First-principles data

## CaPbSe2 (space group I41/amd)
r2SCAN+rVV10 results
magnetization M: 0.00 Bohr magnetons per atom

## PdNiZnO4 (space group #91)
r2SCAN+U results
magnetization M: 0.00 Bohr magnetons per atom

## RbAsCl6 (space group F-43m)
r2SCAN+rVV10 results
magnetization M: 0.00 Bohr magnetons per atom

## Ag3NiCoMnO6 (space group C2)
r2SCAN+U results
magnetization M: 0.00 Bohr magnetons per atom

## BeTa4Se4S4 (space group F-43m)
r2SCAN+rVV10 results
magnetization M: 0.00 Bohr magnetons per atom

## SnRh7Bi4AgSe11 (space group #146)
r2SCAN+rVV10 results
magnetization M: 0.00 Bohr magnetons per atom

## RhO2 (space group #87)
r2SCAN+rVV10 results
remark: the magnetic order is undecided
magnetization M: 0.00 Bohr magnetons per atom

## Mg3TiWN5 (space group Cm)
r2SCAN results
magnetization M: 0.00 Bohr magnetons per atom

## Y4C12P3 (space group #164)
rev-vdW-DF2 results
magnetization M: 0.00 Bohr magnetons per atom

## CsHgScTe3 (space group Cmcm)
r2SCAN results
magnetization M: 0.00 Bohr magnetons per atom

## Ti4GeB4N (space group #166)
PBEsol results
magnetization M: 0.00 Bohr magnetons per atom

## Ge2Si5As5 (space group P2/m)
r2SCAN0 results
magnetization M: 0.00 Bohr magnetons per atom

## Al3GaAs4 (space group #115)
r2SCAN results
magnetization M: 0.00 Bohr magnetons per atom

## GaNbTi2H (space group #123)
r2SCAN results
magnetization M: 0.07 Bohr magnetons per atom

## HgCdZn2S4 (space group I-42m)
r2SCAN results
magnetization M: 0.00 Bohr magnetons per atom

## Sn2Co3Ge (space group #191)
r2SCAN results
magnetization M: 0.00 Bohr magnetons per atom